DFT results

formula, system, theory, remark, quadrupole coupling C_Q of ¹⁷O [MHz]
"InGaZnO4 (amorphous, low density, 5.24 g/cm³)", "O atom (bonded to 2 In and 2 Ga; 3.12 Å from the defect) at an O vacancy (charge 0; the missing O was bonded to 2 Ga and 1 Zn; nearest metals Ga at 1.4 Å, Ga at 1.6 Å, Zn at 2.2 Å, Ga at 3.3 Å and In at 3.3 Å)", HSE06 on r²SCAN geometries, such values missed their lab check; a learned potential made the glass, 3.91